HSE06 ΔSCF on r²SCAN+rVV10 geometries predicts that a Cl atom (in ClMoO2; bonded to Mo) of the adsorbed product of the step S-H* + MoO2Cl2 → S-MoO2Cl* + HCl on (SH + H)/Ge(100)-(2×1) (one pair per dimer, all SH on one side of the row) (θ = 0.78 nm⁻²) (remark: not checked against measurements; the product may have lower forms; less sure, as electrons probably drifted into a level that the hole pulls down) has a ΔBE(Cl 2p3/2) vs. Cl bonded to Mo in MoO₂Cl₂(g) of -2.33 eV. PBEsol ΔSCF on r²SCAN+rVV10 geometries gives a Cl atom (bonded to Si; Cl-Si 2.04 Å; one of 2 alike) of intact adsorbed Si2Cl6 on clean (1̄11) face of ZrO₂ in the monoclinic phase (θ = 0.75 nm⁻²) (remark: not checked against measurements; at best metastable, as a reacted form is lower) a ΔBE(Cl 2p3/2) vs. Cl bonded to Si in Si₂Cl₆(g) of -1.65 eV. r²SCAN ΔSCF on r²SCAN+rVV10 geometries gives a Cl atom (in Cl2MoO2; bonded to Mo; one of 2 alike) of reacted MoO2Cl2 (turned into Cl3MoO2 (with Cl from the slab, on Si)) on Cl:Si₀.₅Ge₀.₅(100)-(2×1) with both atoms of every dimer singly Cl-terminated (θ = 0.82 nm⁻²) (remark: not checked against measurements; one random arrangement of the alloy; other products may be lower; less sure, as electrons probably drifted into a level that the hole pulls down) a ΔBE(Cl 2p3/2) vs. Cl bonded to Mo in MoO₂Cl₂(g) of -2.77 eV and a final-state relaxation contribution to the Cl 2p3/2 chemical shift from chlorine bonded to molybdenum in the free MoO₂Cl₂ molecule of -2.35 eV. PBEsol ΔSCF on r²SCAN+rVV10 geometries gives a Cl atom (in BCl2; bonded to B; one of 2 alike) of reacted BCl3 (split into BCl2 (on O) and Cl (on In)) on clean bixbyite In₂O₃(111) surface (θ = 0.56 nm⁻²) (remark: not checked against measurements; other products may be lower) a ΔBE(Cl 2p3/2) vs. Cl bonded to B in BCl₃(g) of -1.94 eV. r²SCAN ΔSCF on r²SCAN+rVV10 geometries gives a Cl atom (in Cl4Ta; bonded to Ta, and to Ir of the surface; one of 3 alike) of the adsorbed product of the step TaCl5 → TaCl4* + Cl* on bare Ir(111) slab (θ = 0.98 nm⁻²) (remark: not checked against measurements; the product may have lower forms) a ΔEB(Cl 2p3/2) + Φ(adsorbate-free surface), relative to the average over 5 Cl bonded to Ta in gaseous TaCl₅ of -1.73 eV, an initial-state part of the Cl 2p3/2 shift (relative to Cl bonded to Ta in gaseous TaCl5, a mean over 5 such atoms, after adding the adsorbate-free surface's work function) of 0.74 eV and a final-state (screening) part of the Cl 2p3/2 shift (relative to Cl bonded to Ta in gaseous TaCl5, a mean over 5 such atoms, after adding the adsorbate-free surface's work function) of -2.47 eV. HSE06 ΔSCF on r²SCAN+rVV10 geometries predicts that a Cl atom (bonded to Hf, and to In of the surface) of intact adsorbed HfCl4 on bare In₀.₅Ga₀.₅As (110) substrate (θ = 0.69 nm⁻²) (remark: not checked against measurements; the alloy is an ordered stand-in) has a ΔBE(Cl 2p3/2) vs. Cl bonded to Hf in HfCl₄(g) of -1.89 eV. r²SCAN ΔSCF on r²SCAN+rVV10 geometries gives a Cl atom (bonded to Mo; one of 2 alike) of intact adsorbed MoO2Cl2 on AlN(0001), with three F for every four top Al atoms (coverage 1.00 per nm²) (remark: not checked against measurements; the slab has an unscreened polarization field; a bond of the surface opens; less sure, as electrons probably drifted into a level that the hole pulls down) a ΔBE(Cl 2p3/2) vs. Cl bonded to Mo in MoO₂Cl₂(g) of -0.67 eV and a final-state relaxation contribution to the Cl 2p3/2 chemical shift from chlorine bonded to molybdenum in the free MoO₂Cl₂ molecule of -1.52 eV. HSE06 ΔSCF on r²SCAN+rVV10 geometries predicts that a Cl atom (bonded to Al, and to Hf of the surface) of intact adsorbed AlMe2Cl on amorphous HfO2 with 6.7 F per nm² (coverage 0.84 per nm²) (remark: not checked against measurements; one small patch, and a learned potential made the glass; the surface is metastable, as it has a lower form) has a Cl 2p3/2 chemical shift referenced to Cl bonded to Al in gas-phase DMAC (dimethylaluminum chloride) of -0.62 eV. RPBE ΔSCF on r²SCAN+rVV10 geometries predicts that a Cl atom (in Cl4W; bonded to W) of reacted WCl6 (split into Cl4W (on O and Ru) and 2 × Cl (on Ru)) on Ru(0001)-p(2×2)-O (θ = 1/4, hcp sites) (θ = 0.99 nm⁻²) (remark: not checked against measurements; other products may be lower) has a Cl 2p3/2 binding energy shift relative to Cl bonded to W in gas-phase WCl₆ (work function of the adsorbate-free surface added) of -2.64 eV. PBEsol ΔSCF on r²SCAN+rVV10 geometries gives a Cl atom (bonded to Al of the surface) of reacted SiMe3Cl (split into C3H9Si (on O) and Cl (on Al)) on hydroxylated α-Al2O3(0001), with 5.1 terminal OH and 5.1 bridging OH per nm² (coverage 0.73 per nm²) (remark: not checked against measurements; other products may be lower) a Cl 2p3/2 binding energy shift relative to Cl bonded to Si in gas-phase trimethylchlorosilane of -0.37 eV. PBEsol ΔSCF on r²SCAN+rVV10 geometries gives a Cl atom (in Cl3Si; bonded to Si; one of 2 alike) of the adsorbed product of the step SiCl3* → SiCl2* + Cl* (earlier: Si2Cl6 dissociates at its bond to SiCl3; SiCl3 = trichlorosilyl) on clean wz-ZnO(101̄0) surface (θ = 0.75 nm⁻²) (remark: not checked against measurements; the product may have lower forms) a ΔBE(Cl 2p3/2) vs. Cl bonded to Si in Si₂Cl₆(g) of -2.08 eV. HSE06 ΔSCF on r²SCAN+rVV10 geometries predicts that a Cl atom (in C6H18ClInSbSi2; bonded to In; accepting an H bond from O) of the adsorbed product of the step O-InCl2* + Sb(SiMe3)3 → O-InCl(Sb(SiMe3)2)* + SiMe3Cl (earlier: InCl3 monomer binds at O-H and loses Cl as HCl) on α-cristobalite SiO2(101) with 4.9 single silanols per nm² (coverage 0.61 per nm²) (remark: not checked against measurements; the product may have lower forms; less sure, as electrons probably drifted into a level that the hole pulls down) has a ΔBE(Cl 2p3/2) vs. Cl bonded to In in InCl₃(g) of -1.55 eV. r²SCAN ΔSCF on r²SCAN+rVV10 geometries predicts that a Cl atom (in Cl3Ti; bonded to Ti; accepting an H bond from O; Cl-Ti 2.29 Å; one of 2 alike) of the adsorbed product of the step O-H* + TiCl4 → O-TiCl3* + HCl on MgO(111) after surface hydroxylation, with 13.1 OH/nm² in bridging positions (θ = 1.09 nm⁻²) (remark: not checked against measurements; the product may have lower forms) has a ΔBE(Cl 2p3/2) vs. Cl bonded to Ti in TiCl₄(g) of -4.97 eV, an initial-state contribution to the chlorine 2p3/2 chemical shift from chlorine bonded to titanium in TiCl₄ vapour of -4.10 eV and a final-state relaxation contribution to the Cl 2p3/2 chemical shift from chlorine bonded to titanium in the free TiCl₄ molecule of -0.87 eV.